DFT results

r2SCAN+rVV10 run on In₃AlAs₄ (P4̄3m), point defect Nb_In, an ordered alloy finished: Q_Bader(Nb), q = +2 = 1.48 e, Q_Bader(Nb), q = +1 = 1.38 e, Q_Bader(Nb), q = 0 = 1.24 e
r2SCAN meta-GGA run on ZrSiO₄ (I4₁/amd), point defect Nb_Zr (remark: this charge state isn't settled) finished: Q_Bader(Nb), q = +1 = 2.97 e, Q_Bader(Nb), q = 0 = 2.61 e, Q_Bader(Nb), q = -1 = 2.29 e